rev-vdW-DF2//r²SCAN+rVV10 gives tricarbonyl(trimethylenemethane)ruthenium adsorbed on a full inhibitor layer of CF3COOH (bound by CF3COOH → C2O2F3* + ½ H2; 6.1 per nm²) on bare Cu(111) (1.48 nm² cell) (remark: not checked against measurements) an E$_{ads}$ of the molecule (negative = bound) of -0.26 eV.
r²SCAN+rVV10 + spin-orbit coupling predicts that Ir on Mo's site in free-standing monolayer 2H-MoSe2 (remark: such values missed their lab check) has a (+2/+1) CTL above the VBM of -0.42 eV, a (+2/+1) CTL below the CBM of 1.88 eV, an ε(+2/+1) − E$_{vac}$ of -5.90 eV, a (+1/0) CTL above the VBM of 0.48 eV, a donor ionization energy (+1/0) of 0.99 eV and an ε(+1/0) − E$_{vac}$ of -5.00 eV.